Calculated properties

| formula | symmetry | case | functional | remark | ionization energy [eV] |
|---|---|---|---|---|---|
| In2Te2S | Cm, no. 8 | (010) slab, slab thickness = 4.3 Å | GGA-PBE | - | 5.39 |
| Ba3Sc2O6 | I4/mmm, no. 139 | (101) slab, slab thickness = 8.1 Å | r²SCAN+rVV10 | - | 4.41 |
| LaYO3 | P21/m, no. 11 | (010) slab, slab thickness = 3.7 Å | vdW-DF-C09 | - | 4.52 |
| LiAgReI6 | R3, no. 146 | sheet, 1L nanosheet | optB88-vdW | - | 5.74 |
| HfZrN2I2 | R3m | sheet, 3 layers | r²SCAN+rVV10 | doubtful | 5.15 |
| InTe | R3m, no. 160 | sheet, number of layers: 2 | PBE+D3(BJ) | - | 5.04 |
| LiC | Immm, no. 71 | (010) slab, slab thickness = 4.8 Å | r²SCAN | - | 6.23 |
| PbSnSeTe | R3m, no. 160 | (11-20) slab, slab thickness = 4.4 Å | GGA-PBEsol | - | 4.67 |